Computed values

hexagonal CdS (P6$_3$mc), wurtzite structure, in tension along [10-10], other stresses relaxed by r²SCAN → smallest cadmium–sulfur separation at maximum stress between atoms that were neighbours at zero strain 2.56 Å, max. Cd-S interatomic distance at max. stress (zero-strain neighbor list) 2.76 Å